Q: What does r²SCAN give for YNiIn [#62]?
A: The worst-axis ρ0λ is 25.0 ×10⁻¹⁶ Ω m².

Q: What does r²SCAN give for CaAg2AlF8 [P2/m]?
A: The effective density of states for holes at T = 300 K is 6.3e+20 per cm³, the separation of the two highest valence bands in the VBM spin channel is 0.18 eV and the ΔE to VB top of opposite spin is 0.34 eV.

Task: estimate the HSE result for CsEuInTe3 [#63].
Answer: calculated VBM–CBM gap 0.93 eV

Task: estimate the r2SCAN+rVV10 result for KTl2LaCl6 [#14].
Answer: principal component of the electric field gradient at the lanthanum site -1.31 ×10²¹ V/m², La quadrupolar asymmetry parameter ηQ 0.76, modulus of the lanthanum nuclear quadrupole coupling e²Qq/h 6.54 MHz and highest-frequency La NQR line 1.31 MHz

Q: What does r²SCAN give for TiAu4Zn5 [#123]?
A: The Ti local moment is 0.78 μ_B.

Task: estimate the r²SCAN result for Y6Pd13Al4 [Im-3m].
Answer: yttrium 4d density of states at the Fermi energy per eV per yttrium atom 0.51, palladium 4d density of states at the Fermi energy per eV per palladium atom 0.12 and aluminum 3p density of states at the Fermi energy per eV per aluminum atom 0.47

Q: What does r²SCAN give for Sr2LaZn2 [#127]?
A: The unscreened plasma frequency is 2.92 eV, the rms Fermi velocity ⟨v_F²⟩^(1/2) is 3.87 ×10⁵ m/s, the electrical resistivity times electron MFP is 24.0 ×10⁻¹⁶ Ω m², the smallest intraband plasma frequency is 2.54 eV, the maximum plasma frequency is 3.10 eV and the product of resistivity and electron mean free path along the most favourable axis is 23.3 ×10⁻¹⁶ Ω m².

Task: estimate the r²SCAN result for Cr4RhPd [#216] (remark: With all its spins parallel, the crystal lies 30 meV per spin above this order in r2SCAN, which is far less than in the model. So its spins don't follow the model, and none of these values can be relied on).
Answer: average spin moment per Cr atom including induced moments 2.7 μ_B

Q: What does r²SCAN give for LuNi4Cd [#216]?
A: The real permittivity ε′ at 633 nm is -12 and the ε″(633 nm) is 17.

Task: estimate the r²SCAN result for Ga3Pu(BO3)4 [C2].
Answer: E_hull 9 meV/atom, cohesion energy 6.07 eV per atom and mass per unit volume 5.84 g/cm³

Q: What does r2SCAN+rVV10 shifted to the HSE06 gap give for K8As2Te [#71]?
A: The a-axis refractive index at 589 nm is 2.61, the refractive index along the b axis at 589 nm is 2.57 and the refractive index n in the crystallographic c direction at λ = 589 nm is 2.86.

Task: estimate the r²SCAN result for La2IrAgGa [#11].
Answer: volume-normalized absorption cross section of a small nanosphere in water (400–700 nm) 18 μm²/μm³ and volume-normalized absorption cross section of a small nanosphere in water (700–1350 nm) 5.8 μm²/μm³

Q: What does HSE give for RbCaUCl6 [P-31c]?
A: The max abs(m) in U atomic spheres is 2.72 μ_B.

Task: estimate the r²SCAN result for YZrP2 [R-3m].
Answer: average interband contribution to Im(ε) in the 800–2500 nm range 6.4

Task: estimate the r²SCAN result for Nb4AuB2S [#187].
Answer: DOS(EF) (with SOC) 0.48 per eV per atom

Task: estimate the r²SCAN result for Ca5Ag4Au [#123].
Answer: modulus of rigidity 16.7 GPa, E-modulus 44.3 GPa, ν 0.33, mass per unit volume 5.57 g/cm³, modulus of hydrostatic compression 42.7 GPa and AU 0.15